DFT results

CmPN2 (C2/c) was studied in r2SCAN, where its sizes of spin moments (with spin-orbit coupling, Cm) equals 6.27 μB.